Computed values

α-Al2O3 in R-3c, Tc-on-Al substitution, charge +2, spin 1, about C1 symmetry, nucleus: Al with 6 O at 1.84 to 1.96 Å, 3.32 Å from the atom with the most spin by DD-PBE0 on HSE06 geometries → ²⁷Al nuclear quadrupole coupling constant (NQCC) -2.32 MHz, spin-up minus spin-down electron count in the atom's Voronoi cell 0.006 electrons
wurtzite AlN, vanadium-on-Al substitution, charge -1, spin 3/2, about C1 symmetry, nucleus: Al with 4 N at 1.83 to 1.91 Å, 3.11 Å from the atom with the most spin by HSE06 → ²⁷Al nuclear quadrupole coupling constant (NQCC) -5.34 MHz, electric field gradient asymmetry parameter 0.23, spin-up minus spin-down electron count in the atom's Voronoi cell 0.029 electrons, local s-channel spin population (PAW-sphere projection) 0.002 electrons, p-projected spin magnetization within the atom's PAW sphere 0.004 electrons, d-projected spin magnetization within the atom's PAW sphere 0.004 electrons